crystal & functional & log10 of the free hole concentration p in cm⁻³ & common logarithm of the compensating charge per cubic centimetre & supersaturation (μ − μ$_{sat}$) [eV] \\
\hline
4H-SiC:Al ([Al] = 10^19.3 cm⁻³, growth temperature 1600 °C, anion share 1) & HSE06 defect energies in mass action & 18.10 & 15.22 & -0.115 \\